formula & symmetry & case & theory & remark & result \\
\hline
NiCl2(10-14) & - & ligand transfer Cl* + Ga(CH3)3 → CH3* + GaCl(CH3)2, which hands CH3 to a top Ni atom (originally bonded to 5 Cl), 1.44 nm² cell & rev-vdW-DF2//r2SCAN+rVV10 & not checked against measurements & adsorption energy before reaction (negative if bound) -0.67 eV; reaction energy (from the separated reactants to the separated products, in the surface's lowest form found) 0.52 eV \\
*CH3O → *CH3 + *O on the Al/Ru-terminated RuAl(110) facet & - & - & rev-vdW-DF2 & not checked against measurements & reaction energy (each species adsorbed separately) -0.67 eV \\
zincblende SiGe & - & nearest-neighbor Vac_{Si}–Sn_{Ge} pair, an ordered alloy, charge +1, spin 1/2, about Cs symmetry, nucleus: Si with 3 Ge at 2.39 to 2.44 Å and 1 Sn at 2.68 Å, 5.86 Å from the atom with the most spin & PBEsol on HSE06 geometries & sensitive to the k-mesh & net spin on the atom (in its Voronoi cell) 0.053 electrons \\
amorphous GaZnO_x (Ga/Zn = 1/5) & - & Zn atom (bonded to 4 O at 1.90 to 2.00 Å), non-defective cell, melt-quench realization 3 & LAK on r2SCAN geometries & such values missed their lab check; a learned potential made the glass & quadrupole coupling C_Q of ⁶⁷Zn -18.8 MHz \\
wurtzite Zn0.67Mg0.33O with 16.7% Ca on the cation sublattice & - & unstressed, disorder represented by a single Zn24Mg16Ca8O48 quasirandom cell & r2SCAN+rVV10 & - & mean Bader charge of Zn 1.26 e; mean Bader charge of Mg 1.73 e; mean Bader charge of Ca 1.52 e; mean Bader charge of O -1.46 e \\
sinoite (Si2N2O) & - & nearest-neighbor O_{N}–B_{Si} pair, spin-1/2 center with charge +1 and roughly C1 symmetry & PBEsol on HSE06 geometries & - & net spin on all the B atoms 0.00 electrons; net spin on all the N atoms 0.87 electrons; net spin on all the O atoms 0.14 electrons; net spin on all the Si atoms -0.01 electrons \\
niobium (110) surface, bare before adsorption, with 26.1 × 10¹⁴ H atoms/cm² adsorbed & - & removal of one surface atom as Nb(g), cell area 0.92 nm² & rev-vdW-DF2//r2SCAN+rVV10 & not checked against measurements; an upper bound & removal energy (at the easiest site found, with any ligands taken from the surface) 9.03 eV \\
O-vacancy defect with NH added, near the a-Al2O3/a-SiO2 heterointerface & - & 1.2 Å deep in a-Al2O3, measured from interface 1 & HISS & one site in one model; a nearby site is lower; a lower state of another sort isn't counted; includes a wider rearrangement of the stack; a lower structure may be missing; the passivant doesn't stay bonded at the defect; the defect moves or rebonds away from this site; an unsure charge correction; not checked against measurements & binding energy (positive if bound) relative to a free NH radical (Fermi level at the VBM of amorphous Al2O3) 4.49 eV \\
α-cristobalite SiO2(101) with 4.9 OCH3 per nm² & - & one impact of a neutral 25 eV Ar atom, normal incidence, aimed 0.1 Å from the highest Si atom, on a line passing 1.24 Å from H 1.9 Å above the top and 1.33 Å from C 0.8 Å above the top, slab at 0 K & r2SCAN molecular dynamics & not checked against measurements; one trajectory, not a mean & number of the slab's bonds left broken (between the atoms that remain, after relaxing) 0.00; number of new bonds in the slab (between the atoms that remain, after relaxing) 0.00 \\
reaction 22/5 Ti5Si3(s) + Si2H6(g) → 19/5 Ti5Si4(s) + 3 TiH2(s) & - & - & rev-vdW-DF2 & not checked against measurements & electronic reaction energy -5.29 eV; reaction free energy with each gas at 1 bar (200 °C) -3.89 eV; reaction free energy with each gas at 1 bar (300 °C) -3.62 eV; reaction free energy with each gas at 1 bar (400 °C) -3.34 eV \\
free-standing (111) slab of cubic (Fm-3m) HfO2 with 5 cation layers & - & 4 H2O(ads) per side per cell, cell area 44 Å² & PBEsol on r2SCAN+rVV10 geometries & not checked against measurements; the film left that phase as it relaxed, and what it became depends on the search; sensitive to the arrangement of H & magnitude of the difference between its faces' vacuum levels 0.00 eV \\
reaction Ti(N(CH3)2)2Cl2* → Ti(N(CH3)2)2Cl* + Cl* on Si-terminated C54-TiSi2(111) precovered with 8.8 Cl per nm² & - & A = 1.36 nm² & rev-vdW-DF2 & this method missed its lab check on clean surfaces' barriers; the barrier may be too high, as the path starts above the reactants' lowest state; the saddle has no imaginary mode on a rigid slab; the surface itself rearranges; counts from the reactant's rearranged layer; the top may be too high, as its layer is in a higher form than the reactant's; the search may have missed a lower arrangement of the layer; may include a further rebuilding of the surface; it binds differently on the clean surface & energy of the transition state less that on the clean surface, both relative to the gas 2.10 eV \\
amorphous In-Ga oxide (In:Ga = 2:1) & - & In atom (bonded to 5 O; 2.32 Å from the defect) at an O vacancy with one H 4.3 Å away (charge -1; as H on metal; the missing O was bonded to 2 In and 1 Ga; the metals nearest to the vacant site are In at 1.8 Å, In at 2.0 Å, In at 2.2 Å, In at 2.3 Å and In at 3.8 Å) & r²SCAN & not checked against measurements; a learned potential made the glass; it may ionize in a larger cell; metals trap two of the electrons, and in HSE06 such forms are almost never as stable as charge +1; without the cell's charged background, about 0.2 eV higher per unit of positive charge; with the core hole its sign may differ & initial-state In 1s binding-energy shift (relative to its element's mean in the defect-free film) 0.05 eV; initial-state In 1s binding-energy shift (relative to the same atom without the defect) 0.14 eV \\
ZrO2 & P4_2/nmc, No. 137 & cleavage along the (100) plane, tetragonal structure, cut between atomic planes 1.80 Å apart, mixed Zr–O termination on both sides & HSE06 on r2SCAN geometries & not checked against measurements; may depend on the slab's thickness & relaxed work of separation (both faces together, in the 1×1 cell) 2.62 J/m² \\
TiAl & P4/mmm & free-standing 1.16 nm thick (111) film, indices of the four-atom cell, 5 atomic layers, 300 K, current along [11-2] & r²SCAN & not checked against measurements; magnetic here, unlike the bulk, perhaps spuriously & ballistic conductance per width 6.92 G₀/nm; ballistic conductance per cross-sectional area 0.464 ×10¹⁵ S/m²; ratio to the bulk's ballistic conductance per area 0.583; ratio to the bulk's conductivity (at the same constant relaxation time) 0.536; share of the ballistic conductance in the majority spin channel 54 % \\
α-Al2O3(0001) originally bare, then O → 2 F substitution at 10.2 per nm² & - & recoil ejection of AlF from the surface, Al at z_top − 2.74 Å (z_top = highest atom), AlF kicked as one unit along the outward normal with its shared ligands, bonded to the surface via 1 Al-O, 3 Al-F and 1 F-Al, A = 1.37 nm², T = 0 K & r²SCAN & - & length of its Al-O bond to the surface (before the kick) 1.73 Å; mean length of its Al-F bonds to the surface (before the kick) 1.79 Å; length of its F-Al bond to the surface (before the kick) 1.82 Å; Al-F bond length within the group (before the kick) 1.79 Å; total Bader charge of the group (before the kick) 1.68 e; Bader charge of the kicked Al (before the kick) 2.53 e \\
GaAs(110) with one OH on each surface Ga atom and one H on each surface As atom & - & F atom (in F5W; bonded to W; F-W 1.87 Å) of the adsorbed product of the step O-H* + WF6 → O-WF5* + HF, areal coverage of 0.74 per square nanometer & PBEsol ΔSCF on r2SCAN+rVV10 geometries & not checked against measurements; the surface is metastable, as it has a lower form; the product may have lower forms; less sure, as electrons probably drifted into a level that the hole pulls down & core-level F 1s binding-energy shift (relative to F bonded to W in gaseous WF6) -3.66 eV \\
hydrogen-passivated silicon (001) 2×1 surface having SB steps with rebonded edge atoms & - & reaction SiH3(g) + H* → SiH4(g) (abstraction by a radical) at a surface Si atom that is rebonded to a step, surface supercell of 4.73 nm² & transition-state theory on rev-vdW-DF2//r2SCAN+rVV10 & r2SCAN+rVV10 missed its lab check on barriers; a barrierless path may exist; the surface has already gained unpaired spins & log10 of the rate constant of crossing the barrier in s⁻¹ (from the adsorbed state, 400 °C) 11.5; log10 of the rate constant of crossing the barrier in s⁻¹ (from the adsorbed state, 600 °C) 12.3 \\
bilayer of PtSSe (Se-Pt-S from the bottom) on H-MoTe2 sliding from AbA BcA to AbA CaB stacking & - & stacking order: bottom → top, anions: uppercase, in-plane lattices: strained to match & optB86b-vdW & not checked against measurements; sensitive to the choice of valence shells & interlayer binding energy (in AbA BcA stacking) 23.60 meV/Å²; sliding barrier (out of AbA BcA stacking) 23.29 meV per unit cell; sliding barrier per area (out of AbA BcA stacking) 2.112 meV/Å²; sliding barrier (out of AbA CaB stacking) 20.51 meV per unit cell; peak interlayer shear stress (out of AbA BcA stacking) 521 MPa \\
the reaction Al(C2H5)3* → Al(C2H5)2* + C2H5* on Al/Rh-terminated RhAl(110) precovered with 5.9 Cl per nm² & - & 1.01 nm² cell & harmonic transition-state theory on r2SCAN+rVV10//rev-vdW-DF2 & the same calculation in rev-vdW-DF2 missed its lab check on clean surfaces' barriers; the layer rearranges into a higher form than its reference, and a lower one may exist; it may split as it lands; the saddle has no imaginary mode on a rigid slab; may be too fast, as any rise to the separated fragments isn't counted & log10 of the forward rate constant in s⁻¹ (200 °C) 7.6; log10 of the forward rate constant in s⁻¹ (300 °C) 8.5; log10 of the forward rate constant in s⁻¹ (400 °C) 9.1 \\
splitting of Al(CH3)F2* into AlF2* and CH3* on the Ni2Al3(10-11) surface with aluminum as the outermost layer & - & - & optB88-vdW//rev-vdW-DF2 & this method puts whole depositions too far uphill & reaction energy (each species adsorbed separately) 0.42 eV \\
HfZrO4 & Pc, No. 7 & nearest-neighbor H_{i}–Ga_{Hf} pair, polar orthorhombic phase, Hf and Zr in alternate (001) planes, charge -1, spin 1/2, about C1 symmetry, nucleus: O with 1 Ga at 1.99 Å, 2 Zr at 2.17 to 2.21 Å and 1 Hf at 2.23 Å, 1.99 Å from the atom with the most spin & HSE06 & this charge is never the stable one; the sign means little, as η is near 1 & quadrupole coupling eQVzz/h of ¹⁷O -1.42 MHz; field-gradient asymmetry η 0.99 \\
shorted capacitor of wurtzite Al0.67Sc0.33N (0001) on Al(111) and under Ru(0001) & - & 8 cation planes thick, ordered alloy with zigzag chains of the rarer cation, fcc Al and hcp Ru strained to fit the film, abrupt single-domain model, polarized toward the top interface, planes counted from the interface that the polarization points away from & r2SCAN+rVV10 & not checked against measurements; an electrode reconstructed & density of states at the Fermi level in cation plane 7 0.014 per eV per cation; density of states at the Fermi level in cation plane 8 0.055 per eV per cation \\
pristine Ir(111) & - & Br atom (bonded to Si, and to Ir of the surface; one of 3 alike) of intact adsorbed SiBr4, areal coverage of 0.98 per square nanometer & r2SCAN ΔSCF on r2SCAN+rVV10 geometries & its lab check passed, but had no case like this; at best metastable, as a reacted form is lower & core-level Br 3d5/2 binding energy (from the Fermi level, calibrated to one measured line) 68.71 eV \\